Computed values

LC-ωPBE gives a threefold-coordinated Ge atom with one dangling bond and three Ge neighbours, near the interface between SiO2 and Ge(001) (0.7 Å into the Ge from interface 1, total charge 0, reaction: Ge• + HCl → Ge-Cl + H) (remark: one path at one site in one model; the released atom ends up bonded, not free; an end point may not be fully relaxed; not checked against measurements) an E_FS relative to neutral DB + HCl(g) of 0.94 eV.